Crystal	Space group	Case	Method	Result
molybdenum cobalt nickel silicide (MoCoNi$_2$Si$_5$)	No. 119	(100) face, 7.5 Å film	DFT-PBEsol	WF 4.61 eV
intermetallic RhCo$_2$Al$_3$	No. 123	-	HSEsol	theoretical bandgap 0.00 eV
NbVGe2Sb2	P4mm	Ti substituting for Nb, 1 in 4	r2SCAN+SOC	ΔE$_{sub}$ -0.29 eV
intermetallic WFe$_2$Al	No. 123	(110) face, 12.1 Å film	BLYP	WF 4.03 eV
intermetallic Hf$_2$Au$_3$Cu	No. 99	-	HISS	theoretical bandgap 0.00 eV
strontium lanthanum iridium silicide (Sr$_2$LaIr$_6$Si$_6$)	No. 69	-	N12	mean density of states in a window of roughly ±0.4 eV centred on E$_F$ 0.330 states/eV per atom
barium cerium nitride (BaCeN$_2$)	No. 194	neutral V$_{\mathrm{Ce}}$, 32-atom cell	DFT-PBEsol	mean outward NN displacement Δr around the defect 0.322 Å; maximum atomic displacement in the host lattice 0.324 Å
BaPt4In	F-43m	Sr substituting for Ba, 1 in 4	PBEsol+U	mean density of states in a window of roughly ±0.4 eV centred on E$_F$ 0.380 states/eV per atom